Calculated properties

Formula	Case	Method	Remark	Result
Si(100)-(2×1) with one OH and one H on each dimer, all OH on the same side of the dimer row, after replacing 1.7 OH per nm² by F	1.18 nm² cell	r2SCAN+rVV10	this method missed its lab check on level shifts	E_VBM − E_vac for the upper half of the slab -5.38 eV; conduction band edge of the slab's upper half on the absolute (vacuum) scale -4.04 eV
gas-phase DEA channel CF3CF2CH3 + e⁻ → C2F5⁻ + CH3	parent molecule: 1,1,1,2,2-pentafluoropropane	B2GP-PLYP-D3(BJ)//ωB97X-D3(BJ)	not checked against measurements	reaction threshold energy from thermochemistry at 0 K 2.34 eV
neutral K atom interacting with a neutral Ge atom in vacuum	lowest electronic state found	scalar-relativistic r2SCAN	-	energy of the highest occupied orbital at an internuclear distance of 1.8 Å -2.81 eV; energy of the highest occupied orbital at an internuclear distance of 2 Å -2.73 eV; energy of the highest occupied orbital at an internuclear distance of 2.2 Å -3.07 eV; energy of the highest occupied orbital at an internuclear distance of 2.4 Å -3.27 eV; energy of the highest occupied orbital at an internuclear distance of 2.6 Å -3.41 eV
asymmetric 52.2° grain boundary (3 -4 0)/(2 -11 10) (Σ75) in CsCl-type OsAl	-	LAK + Landauer transport	the same calculation in r2SCAN missed its lab check on pure metals' clean boundaries	areal resistance 1.40 fΩ m²; average electron reflection coefficient 65.4 %; area-normalized Landauer conductance 0.4675 ×10¹⁵ S/m²